Simulation summary

According to HSE06 hybrid DFT, interstitial O near the interface of Al2SiO5 on GaN(0001) (1.3 Å into the GaN from interface 2, the N face, (000-1), of GaN against Al2SiO5, bonded to 4 Ga at charge +2, bonded to 3 Ga at charge -2, Fermi level at the VBM of GaN, against O2 molecules) (remark: one site in one model; includes a wider rearrangement of the stack; the defect moves or rebonds away from this site; its depth differs with its charge; not checked against measurements) has a ΔHf (q = +2) of -2.07 eV. According to RPBE//rev-vdW-DF2, CHOH on rhodium(111) with a Me-amd precoverage of 2.5 per nm² (1.57 nm² cell, Me-amd: N,N'-dimethylacetamidinate) (remark: the same calculation in rev-vdW-DF2 missed its lab check on clean surfaces) has a formation energy w.r.t. CH4(g) + H2O(g) + H2(g) of 1.99 eV. According to r2SCAN meta-GGA, N on O's site near the interface of amorphous HfO2 on amorphous In3GaZn2O8 (0.5 Å into the amorphous In3GaZn2O8 from interface 1, at a site bonded to 1 Ga + 1 Hf + 1 Zn, Fermi level at the VBM of amorphous In3GaZn2O8, against N2 molecules and O2 molecules) (remark: one site in one model; includes a wider rearrangement of the stack; not converged with the cell's size; not checked against measurements) has a ΔHf (q = +5) of 1.63 eV, a ΔHf (q = +3) of 3.14 eV and a ΔHf (q = +2) of 4.03 eV. According to r2SCAN+rVV10//rev-vdW-DF2, atomic H on Co/Si-terminated CoSi(100) precovered with 1.9 cyclopentadienyl (Cp) groups per nm² (lateral cell area: 1.56 nm²) (remark: the same calculation in rev-vdW-DF2 missed its lab check on clean surfaces; the slab's lower magnetic state isn't used) has a ΔEf (vs. H2(g)) of -0.34 eV. At the RPBE//rev-vdW-DF2 level, CH3N(CH3)CH2CHN(CH3)CH3 adsorbed on Co/Si-terminated CoSi2(110) (remark: the same calculation in rev-vdW-DF2 missed its lab check) shows a formation energy w.r.t. CH4(g) + NH3(g) + H2(g) of 7.42 eV. According to HSE06 hybrid DFT, interstitial O near the interface of Al2O3 on cation-terminated In0.5Ga0.5As(001) (0.7 Å into the In0.5Ga0.5As from interface 2, the lower cation-terminated (001) face of In0.5Ga0.5As against Al2O3, bonded to 1 As + 1 In at charge +2, bonded to 1 Al + 1 Ga + 1 In at charge -2, Fermi level at the VBM of In0.5Ga0.5As, against O2 molecules) (remark: one site in one model; includes a wider rearrangement of the stack; the defect moves or rebonds away from this site; not converged with the cell's size; its depth differs with its charge; not checked against measurements) has a ΔHf (q = -1) of -0.26 eV. At the r2SCAN+rVV10//rev-vdW-DF2 level, surface-bound Al(CH2CHCH2)I on aluminum-terminated NiAl(100) (remark: the same calculation in rev-vdW-DF2 missed its lab check) shows a ΔE_form (ref. Al(s), CH4(g), HI(g), H2(g)) of 0.06 eV. At the r2SCAN meta-GGA level, an N vacancy near the interface of SiO2 on GaN(1-100) (0.5 Å into the GaN from interface 1, at a site bonded to 3 Ga + 1 Si, Fermi level at the VBM of GaN, against N2 molecules) (remark: one site in one model; includes a wider rearrangement of the stack; the carrier is trapped on other atoms nearby; not checked against measurements) shows a ΔHf (q = 0) of 3.94 eV. According to HISS, a near-interface Si vacancy, HfO2/SiO2 on (001) Si0.75Ge0.25 strained to the Si lattice (4.5 Å into the Si0.75Ge0.25 from interface 4, the lower (001) face of Si0.75Ge0.25 against SiO2, at a site bonded to 1 Ge + 3 Si, Fermi level at the VBM of Si0.75Ge0.25, against Si) (remark: one site in one model; includes a wider rearrangement of the stack; not checked against measurements) has a ΔHf (q = 0) of 3.98 eV. At the rev-vdW-DF2 level, atomic N on MeCp-precovered (1.9 nm⁻²) Ir(111) (lateral cell area: 1.61 nm²) (remark: this method missed its lab check on clean surfaces) shows a ΔEf [NH3(g)/H2(g) reference] of 0.57 eV. At the HISS level, S on O's site near the interface of amorphous HfO2 on monolayer MoS2 (1.4 Å into the amorphous HfO2 from interface 2, at a site bonded to 4 Hf, Fermi level at the VBM of monolayer MoS2, against orthorhombic S8 and O2 molecules) (remark: one site in one model; includes a wider rearrangement of the stack; not converged with the cell's size; not checked against measurements) shows a ΔHf (q = +2) of 1.00 eV. At the optB88-vdW//rev-vdW-DF2 level, HCO on Ru(10-15) + 1.2 chd/nm² precoverage (1.69 nm² cell, chd: 1,3-cyclohexadiene) (remark: the same calculation in rev-vdW-DF2 missed its lab check on clean surfaces) shows a formation energy w.r.t. CH4(g) + H2O(g) + H2(g) of 1.01 eV. At the HISS level, Mo substituting for Al near the interface of amorphous Al2O3 on single-layer MoS2 (5.0 Å into the amorphous Al2O3 from interface 1, at a site bonded to 4 O, Fermi level at the VBM of monolayer MoS2, against bcc Mo and fcc Al) (remark: one site in one model; includes a wider rearrangement of the stack; a hybrid's energy for a metal is a doubtful reference; not checked against measurements) shows a ΔHf (q = +2) of 0.97 eV. At the rev-vdW-DF2 level, surface-bound Ni(CH2CHCH2)(CH2CHCH) on aluminum-terminated Ni2Al3(10-11) (remark: this method missed its lab check) shows a reaction energy of formation from solid nickel, gaseous CH4 and gaseous H2 of 3.71 eV. At the HSE06 hybrid DFT level, interstitial H near the interface of SiO2 on relaxed Si0.25Ge0.75(001) (1.0 Å into the amorphous SiO2 from interface 2, bonded to 1 Ge + 1 Si at charge +1, bonded to 1 Si at charge -1, Fermi level at the VBM of Si0.25Ge0.75, against H2 molecules) (remark: one site in one model; not checked against measurements) shows a ΔHf (q = +1) of 0.95 eV and a ΔHf (q = 0) of 1.52 eV. According to r2SCAN meta-GGA, interstitial molecular O2 in low-density amorphous InGaZnO4 (ρ = 4.75 g/cm³) (mean over positions adjacent to cavities, electron chemical potential at the CBM, measured from O2 gas) (remark: a learned potential made the glass; not checked against measurements, and a related check on crystals missed; without dispersion) has a charged-state formation energy (q = 0) of -0.18 eV, a charged-state formation energy (q = -1) of -0.52 eV and a charged-state formation energy (q = -2) of -0.39 eV. According to RPBE//rev-vdW-DF2, atomic H adsorbed on Si-terminated MnP-type RhSi(011) (axes b < a < c) precovered with 4.4 PF3 per nm² (lateral cell area: 1.58 nm²) (remark: the same calculation in rev-vdW-DF2 missed its lab check on clean surfaces) has a ΔEf (vs. H2(g)) of -0.05 eV and a weakening of adsorption relative to the clean surface (positive if weaker) of 0.17 eV. According to r2SCAN+rVV10//rev-vdW-DF2, a single H atom bound to the Si-terminated tetragonal WSi2(112) slab already carrying 9.6 Cl adatoms per nm² (lateral cell area: 1.24 nm²) (remark: the same calculation in rev-vdW-DF2 missed its lab check on clean surfaces; the surface itself rearranges; the layer rearranges into a lower form than its reference; the search may have missed a lower arrangement of the layer; may include a further rebuilding of the surface) has a ΔEf (vs. H2(g)) of -0.20 eV and a weakening of adsorption relative to the clean surface (positive if weaker) of 0.49 eV. According to HSE06 hybrid DFT, the P_Si defect near the polar-face SiO2/4H-SiC interface (2.3 Å into the amorphous SiO2 from interface 2, the C face, (000-1), of 4H-SiC against SiO2, at a site bonded to 1 C + 3 O, Fermi level at the VBM of 4H-SiC, against black P and Si) (remark: one site in one model; not checked against measurements) has a ΔHf (q = 0) of 4.43 eV and a ΔHf (q = -1) of 6.66 eV. According to r2SCAN+rVV10//rev-vdW-DF2, Cu(CF2C(O)CHC(CF3)O)(hfac) adsorbed on Al/Cu-terminated η2-CuAl(001) (axes b < c < a) (hfac: hexafluoroacetylacetonate) (remark: the same calculation in rev-vdW-DF2 missed its lab check; some starts fell apart, so it may be short-lived) has an energy of formation from Cu(s), H2O(g), CH4(g), HF(g) and H2(g) of 16.18 eV. At the rev-vdW-DF2 level, Zr(CH3)CpCl2 adsorbed on Al-terminated D023-ZrAl3(110) (remark: this method missed its lab check) shows a ΔE_form (ref. Zr(s), CH4(g), HCl(g), H2(g)) of 0.84 eV. At the HISS level, interstitial hydrogen near the interface between amorphous HfO2 and monolayer WS2 (5.6 Å into the amorphous HfO2 from interface 2, bonded to 1 O at charge +1, bonded to 3 Hf at charge -1, Fermi level at the VBM of monolayer WS2, against H2 molecules) (remark: one site in one model; its depth differs with its charge; not checked against measurements) shows a ΔHf (q = +1) of -2.29 eV. At the r2SCAN meta-GGA level, the H_O defect, a single H in place of O, in a-SnO2 (averaged over sites, EF = CBM, ½O2 and ½H2 references) (remark: a learned potential made the glass; not checked against measurements; some of its traps are shallow in r2SCAN, and may ionise in a larger cell; at some sites another trap is over 1 eV lower) shows a charged-state formation energy (q = -1) of 4.54 eV. At the r2SCAN meta-GGA level, a near-interface Si vacancy in HfO2/Si(001) (0.3 Å into the Si from interface 2, the lower (001) face of Si against HfO2, at a site bonded to 2 O + 2 Si, Fermi level at the VBM of Si, against Si) (remark: one site in one model; the defect moves or rebonds away from this site; includes a wider rearrangement of the stack; not checked against measurements) shows a ΔHf (q = +1) of 2.42 eV. According to r2SCAN meta-GGA, an O monovacancy close to the am-SiO2/beta-Ga2O3(-201) heterointerface (2.9 Å into the β-Ga2O3 from interface 1, at a site bonded to 4 Ga, Fermi level at the VBM of β-Ga2O3, against O2 molecules) (remark: one site in one model; not converged with the cell's size; not checked against measurements) has a ΔHf (q = +2) of 0.67 eV and a ΔHf (q = -2) of 10.58 eV. According to RPBE//rev-vdW-DF2, c-CH2CH2CH2CH2CH2CH on Ti5Si3(0001) with mixed Si/Ti termination (remark: the same calculation in rev-vdW-DF2 missed its lab check; the program warned about an electronic state) has a ΔEf [CH4(g)/H2(g) reference] of 4.92 eV. According to r2SCAN+rVV10//rev-vdW-DF2, cyclo[CCHCHCHCH] adsorbed on Al-terminated RuAl(100) precovered with 3.7 I per nm² (lateral cell area: 1.07 nm²) (remark: the same calculation in rev-vdW-DF2 missed its lab check on clean surfaces) has a ΔEf [CH4(g)/H2(g) reference] of 6.46 eV and a weakening of adsorption relative to the clean surface (positive if weaker) of 0.23 eV. At the r2SCAN meta-GGA level, interstitial Si atom in the vicinity of the SiO2/Si3N4 interface (6.6 Å into the amorphous Si3N4 from interface 2, bonded to 4 N at charge +4, bonded to 1 H + 2 N + 1 Si at charge -2, Fermi level at the VBM of amorphous Si3N4, against Si) (remark: one site in one model; its rebonding leaves an atom further out short of a bond; the defect moves or rebonds away from this site; not converged with the cell's size; not checked against measurements) shows a ΔHf (q = +2) of -2.45 eV and a ΔHf (q = +1) of -1.02 eV. According to RPBE//rev-vdW-DF2, SiH3SiH2* on Mo3Si(110) (Si-terminated) with 5.9 I per nm² pre-adsorbed (lateral cell area: 1.35 nm²) (remark: the same calculation in rev-vdW-DF2 missed its lab check on clean surfaces) has a ΔEf [SiH4(g)/H2(g) reference] of 1.04 eV. According to rev-vdW-DF2, adsorbed Mo(PF3)4 on β-phase Mo2N(001) with a mixed Mo–N termination (remark: this method missed its lab check; some starts fell apart, so it may be short-lived) has a ΔE_form (ref. Mo(s), HF(g), PH3(g), H2(g)) of -10.00 eV. According to HSE06 hybrid DFT, interstitial oxygen in amorphous indium gallium zinc oxide (In:Ga:Zn = 1:1:4) (mean over 4 sites with 1 In + 2 Zn around the defect's anion, Fermi level at the conduction band minimum, against ½O2) (remark: a learned potential made the glass; not checked against measurements, and a related check on crystals missed) has a charged-state formation energy (q = -2) of -1.04 eV. According to r2SCAN meta-GGA, a neutral Ti monovacancy in titanium monosilicide (space group Pnma) (Δμi ≤ 0 and vacancy E_f ≥ 0 as the only bounds on the rich limits, no limits from other compounds) (remark: not checked against measurements) has a defect formation energy (Ti-rich) of 3.43 eV and a defect formation energy (Si-rich) of 1.82 eV.